Calculations on the (10-10) CaInPt2 surface in #194 (thickness t = 11.8 Å) with DFT-r2SCAN yield a N(E) within ~0.2 eV of EF of 0.370 states/eV per atom.
With optB88-vdW, we obtain for the (110) Ir4MgSc5 surface in #123 (thickness t = 4.4 Å) (remark: doubtful) a N(E) within ~0.2 eV of EF of 0.703 states/eV per atom.
With DFT-HSE06, we obtain for the (10-10) Au2MgY surface in #194 (thickness t = 8.0 Å) (remark: doubtful) a N(E) within ~0.2 eV of EF of 0.573 states/eV per atom.
With DFT-HSE06, we obtain for a slab cut parallel to the (110) plane of AuCaLaPd (ca. 10 Å thick) a N(E) within ~0.2 eV of EF of 0.650 states/eV per atom.
With DFT-PBEsol, we obtain for the (100) surface of TbIr2B2 in Fddd (4.4 Å film) a N(E) within ~0.2 eV of EF of 1.659 states/eV per atom, a spin polarization ratio near the Fermi energy of -80.85 % and a max. atomic spin moment ms of 5.861 Bohr magnetons.
Calculations on Al5CuNi2 in #160 with OFR2 yield a N(E) within ~0.2 eV of EF of 0.419 states/eV per atom.
Calculations on RhS2Te in #166 with DFT-PBEsol yield a N(E) within ~0.2 eV of EF of 0.307 states/eV per atom and a mean Fermi speed of 6.090 10⁵ m/s.
With DFT-r2SCAN, we obtain for the (001) Ag4Cu3 surface in #12 (thickness t = 7.5 Å) (remark: doubtful) a N(E) within ~0.2 eV of EF of 0.321 states/eV per atom.
With SG4, we obtain for the (110) surface of HfTi2AlN in Cmcm (11.9 Å film) a N(E) within ~0.2 eV of EF of 0.838 states/eV per atom.
With DFT-r2SCAN, we obtain for the (101) AsBa4P surface in #123 (thickness t = 4.4 Å) a N(E) within ~0.2 eV of EF of 1.823 states/eV per atom.
Calculations on the (11-20) MoNTa surface in #160 (thickness t = 5.9 Å) with DFT-r2SCAN yield a N(E) within ~0.2 eV of EF of 0.568 states/eV per atom.
With N12, we obtain for Ir8Ni in #139 a N(E) within ~0.2 eV of EF of 1.148 states/eV per atom.
With vdW-DF-C09, we obtain for the (11-20) CaLa2P surface in #166 (thickness t = 4.0 Å) a N(E) within ~0.2 eV of EF of 1.475 states/eV per atom.
With DFT-PBEsol, we obtain for the (010) Ga2PtY2 surface in #12 (thickness t = 4.3 Å) a N(E) within ~0.2 eV of EF of 0.920 states/eV per atom.
Calculations on Pt4RhV5 in #123 with r²SCAN+SOC yield a N(E) within ~0.2 eV of EF of 0.719 states/eV per atom.
With DFT-PBEsol, we obtain for the (10-10) Ge3Ir2Ti3 surface in #189 (thickness t = 12.2 Å) a N(E) within ~0.2 eV of EF of 0.874 states/eV per atom.